Q: What does ωB97X-D3(BJ) give for the transition state of the gas-phase protolysis CoCp2 + HCl → CoCpCl + CpH (reaction path with spin multiplicity 2)?
A: The absolute value of the imaginary frequency is 55 1/cm, the overall charge on the first reactant's atoms by Hirshfeld (stockholder) partitioning is 0.59 e and the net spin population (α − β) on the first reactant moiety is 0.98.

Task: estimate the ωB97X-D3(BJ) result for gaseous PbOCl (name: chlorooxolead).
Answer: Pb partial atomic charge (Hirshfeld) 0.58 e, O partial atomic charge (Hirshfeld) -0.30 e, Cl partial atomic charge (Hirshfeld) -0.28 e, Hirshfeld N_α − N_β for the Pb atom 0.00, Hirshfeld N_α − N_β for the O atom 0.97 and Hirshfeld N_α − N_β for the Cl atom 0.03

Task: estimate the PBEsol (partly with r²SCAN force constants) + T-matrix and Boltzmann transport result for a substitutional zirconium impurity at the indium site in indium gallium zinc oxide (space group R3m) (ordered host, defect charge +1, carrier scattering of phonons omitted, direction-averaged) (remark: the same calculation in r2SCAN missed its lab check on dopants that give free carriers; the defect's scattering is probably a little low; the change in the bonds probably reaches beyond the atoms calculated; the real, disordered material conducts heat much less well).
Answer: phononic thermal conductivity at room temperature with 1 × 10¹⁷ defects per cubic centimeter 23.2 W/(m K), lattice thermal conductivity (LTC) with 1 × 10^18 defects/cm^3 at room temperature 23.2 W/(m K), lattice thermal conductivity κ_l (300 K, 1e19 defects/cm³) 23.1 W/(m K), lattice heat conductivity for 1 × 10²⁰ defects per cubic centimetre at room temperature 22.1 W/(m K) and κ_L at room temperature with 1 × 10²¹ defects/cm³ 17.7 W/(m K)

Q: What does PBEsol give for Ga at the Cu Σ3 (111)[1-10] symmetric tilt GB (fcc) (0.66 nm² per solute atom) (remark: only its sign in r2SCAN was checked against measurements)?
A: The Rice-Wang embrittlement energy per solute atom, signed negative for embrittlers and positive for cohesion enhancers, solute at its lowest-energy site on either fracture surface is -0.47 eV.

Q: What does r²SCAN-D4//ωB97X-D3(BJ) give for the gas-phase ion-pair dissociation e⁻ + SnH3Br → SnH3⁺ + Br⁻ + e⁻ (remark: not checked against measurements)?
A: The thermodynamic threshold energy at 0 K is 7.81 eV.

Q: What does r²SCAN+rVV10 give for CF4 adsorbed on bare C54-TiSi2(001) (coverage 0.64 per nm², intact) (remark: not checked against measurements; the thin slab distorts; the surface is metastable, as it has a lower form)?
A: The adsorbate binding energy E_b (more negative = stronger binding) is -0.31 eV.

Q: What does ωB97M-V//ωB97X-D3(BJ) give for gaseous OsMe3 (name: trimethylosmium) (remark: not checked against measurements)?
A: The IP_vert is 7.25 eV, the adiabatic ionization energy (AIE) is 7.15 eV, the EA (vertical) is 0.63 eV, the adiabatic electron affinity is 0.72 eV and the negative-ion vertical detachment energy is 0.69 eV.

Task: estimate the optB88-vdW//rev-vdW-DF2 result for the surface reaction SiIOH(a) → SiOH(a) + I(a) on the Si termination of hexagonal MoSi2(10-11) (remark: not checked against measurements; the surface itself rearranges).
Answer: ΔE_rxn (species adsorbed separately) -0.47 eV